Calculated properties

At the SevenNet-l3i5+D3(BJ) (machine-learned potential) level, La4SOSe4 (Amm2) shows a bulk modulus of 70 GPa.
At the DFT (PBEsol) level, a (110) slab of Mn2NiAl3 (P4/mmm, no. 123) (d_slab = 5.9 Å) (remark: doubtful) shows a spin polarisation near the Fermi level of -21.94 %.
According to DFT (r2SCAN), a (11-20) slab of YPd2ZnGa2 (P-3m1, no. 164) (d_slab = 6.4 Å) has a work function of 4.29 eV.
According to hybrid DFT (HSE06), the (100) surface of Y2ZrP3 (I4/mmm) (3.9 Å film) (remark: doubtful: it includes the strain energy of another functional's geometry) has a surface energy of 1.36 J/m².
At the DFT-LDA level, a (010) slab of Cr2Ag2SbS6 (C2/m, no. 12) (d_slab = 10.7 Å) shows a magnetic moment of 0.45 μB per atom.
According to DFT (r2SCAN), SrZn2AlSi (I4mm) has a formation energy of -0.33 eV per atom.
According to rev-vdW-DF2, Rb substituting for Ba in Ba2MgTeO6 (Fm-3m) (1 in 8) (remark: doubtful: it includes the strain energy of another functional's geometry) has a substitution energy of 4.62 eV.
According to DFT (r2SCAN), a Pb substitutional on Mn (PbMn) in A-site-ordered perovskite YMn3Al4O12 (1 out of 6) (remark: not the ground state) has a mean distance from the doped site to its 4 nearest neighbours of 2.218 Å and a change in volume per atom of 3.163 %.
At the DFT (r2SCAN) level, Pb2Sn2HgS5 (Cm) shows a lattice constant a of 7.364 Å, a lattice constant b of 4.202 Å and a lattice constant c of 16.75 Å.
At the TM level, a neutral Si interstitial (Si_i) in LaRhPdSi2 (I-4m2, no. 119) (pure-element reservoirs, 25-atom supercell) (remark: doubtful: it includes the strain energy of another functional's geometry) shows a formation energy of 2.14 eV.
At the PET-OMAD-S (machine-learned potential) level, In4NPAs2 (Pmm2) shows a bulk modulus of 67 GPa.
At the DFT (PBEsol) level, a Cd substitutional on Ag (CdAg) (site 1 of 3) in Ba2Ag4Ga3Al (C222, no. 21) (1 out of 12) shows a lattice constant a of 6.387 Å, a lattice constant b of 6.516 Å, a lattice constant c of 10.89 Å, a mean distance from the doped site to its 4 nearest neighbours of 2.723 Å and a change in volume per atom of 0.449 %.
According to DFT (PBEsol), a (10-10) slab of LaNi2Ga (R-3m, no. 166) (d_slab = 12.0 Å) has a density of states within about 0.2 eV of the Fermi level of 0.717 states/eV per atom.
According to DFT (r2SCAN), a (110) slab of Ba2AuP (Fm-3m, no. 225) (d_slab = 11.0 Å) has an ionization energy of 2.98 eV.
At the DFT (PBEsol) level, Ag2CuAl2 (Imm2, no. 44) shows a lowest optical phonon at the zone centre (negative if imaginary) of 91.87 cm⁻¹.
According to SevenNet-0 (machine-learned potential), a (100) slab of Cu3InSe4 (I-42m, no. 121) (d_slab = 8.4 Å) has a surface energy of 0.54 J/m².